Calculated properties

Task: estimate the GW (G₀W₀@r²SCAN) result for Ba2Sb2S5 in P21/c.
Answer: theoretical electronic band gap 2.3 eV